First-principles data

At the HISS level, the (010) surface of LaZnAl [Pnma] (9.3 Å film) (remark: doubtful: it includes the strain energy of another functional's geometry) shows a surface energy σ of 1.2 J/m².

According to r2SCAN, Al substituting for Mg in rhombohedral Au4BaMg2Zn [R-3m] (25% Al doping) has a mean density of states in a window of roughly ±0.4 eV centred on EF of 0.364 states/eV per atom.

At the PBEsol+D3(BJ) level, a neutral In vacancy (site 2 of 7) in In7GaSe7S [Pm] (32-atom cell, from the pure elements) (remark: doubtful: it includes the strain energy of another functional's geometry) shows a defect formation enthalpy ΔHf of 2.7 eV.

At the r2SCAN level, the (001) surface of KNaZnO2 [C2/c] (4.4 Å film) shows an electron affinity of 1.6 eV.